DFT results

GGA-PBEsol run on α-cristobalite SiO2(101) with 4.9 single silanols per nm², band of the rock of CH3 bonded to C (the higher in wavenumber of 2 such; 2 modes per cell) at the reacting site after the step O-H* + Hf(MeCp)2Me(OMe) → O-Hf(MeCp)2Me* + MeOH, 1.6 nm² cell (remark: not checked against measurements; the product may have lower forms) finished: IR intensity per cell with the field normal to the surface = 52 km/mol